| Crystal | Symmetry | Theory | C$_{44}$ [GPa] | Poisson's ratio ν$_{H}$ in the Hill approximation | Aggregate compressional wave velocity V$_{P}$ [km s⁻¹] | Aggregate shear-wave velocity V$_{S}$ [km s⁻¹] | Debye characteristic temperature from elastic data [K] |
|---|---|---|---|---|---|---|---|
| Mg4 Nb2 O9 | #176 | SevenNet-l3i5 (machine-learned potential) | 44.08 | 0.290 | 6.896 | 3.752 | 552.1 |
| Cu4 In1 Mg3 | #139 | PET-OMat-S (machine-learned potential) | 64.38 | 0.284 | 4.625 | 2.539 | 336.3 |
| Ag2 Hg1 Sc3 | #123 | PET-OMat-S (machine-learned potential) | 42.69 | 0.327 | 3.999 | 2.028 | 245.8 |
| C1 Cr1 Fe2 Sn1 | #123 | MACE-MPA-0 (machine-learned potential) | 64.31 | 0.267 | 5.762 | 3.247 | 470.4 |